{"formula": "CaZn2GaSi", "sg": "I-4m2", "case": "(100) surface, 6.0 Å film", "xc": "PBEsol", "remark": "doubtful", "electronic density of states near the Fermi level (within about 0.2 eV) [states/eV per atom]": 0.415}
{"formula": "Cu2CrS4", "case": "Fe dopant on a Cu site (Fe_{Cu}) in a sheet, 1/8 substitution", "xc": "r2SCAN", "remark": "doubtful", "substitutional energy [eV]": -0.87}